First-principles data

compound, symmetry, theory, D(E_F) [per eV per atom]
CoPd9Zn2, "P4/mmm, tetragonal", r2SCAN meta-GGA, 0.99